We ran ωB97M-V/C-PCM//B3LYP-D4 on the aqueous cleavage of the Ge-O bond of GeF3-OSi(OH)3 (a cluster model of a silicate of Ge) by HF with H3O⁺ (3 further explicit waters, etchant at 1 mol/L, its parts already together, associative path) (remark: this method missed its lab check; in ωB97M-V/SMD it lies below a neighboring minimum, so is no barrier from that side) and found that its Gibbs free energy of the fourth transition state (H transfer) relative to the separated reactants at 25 °C is -0.8 kJ/mol.